Q: What does B3LYP-D4/C-PCM with 12 explicit outer waters give for aqueous [MoO2(H2PO4)(OH)(H2O)2] (octahedral, singlet, ligand bound by 1 phosphoryl O, protonated at phosphoryl O ×2; ligand, in any protonation state: phosphate)?
A: The average Mo–O(phosphoryl) bond length is 2.025 Å, the mean distance from molybdenum to its oxo oxygen atoms is 1.703 Å, the Mo–O(H) bond length (avg.) is 1.885 Å, the average Mo–O distance to the coordinated water molecules is 2.337 Å, the no. of H-bonds donated to outer H₂O is 5 and the total number of HBs accepted from the outer solvating waters is 6.